Computed values

crystal & case & functional & remark & result \\
\hline
a-InGaZnO4 (cooling rate 270 K/ps) & In atom (bonded to 5 O; 3.71 Å from the defect) at an O vacancy (charge 0; the missing O was bonded to 2 In and 2 Zn; nearest metals In at 1.4 Å, Zn at 2.0 Å, Zn at 2.0 Å, Zn at 3.3 Å and Ga at 3.3 Å) & LAK on r²SCAN geometries & such values missed their lab check, which had only other elements; a learned potential made the glass; the structure isn't a minimum in HSE06; includes a lasting rearrangement of the glass & quadrupole coupling C_Q of ¹¹⁵In -240 MHz \\
α-quartz silica & Mg(i) center, at the energy minimum of the migration path & DFT-HSE06 & not checked against measurements & relaxation volume (charge +2, Fermi level at the valence band top) -1.3 Å³; relaxation volume (charge +2, Fermi level at the conduction band bottom) 32.3 Å³ \\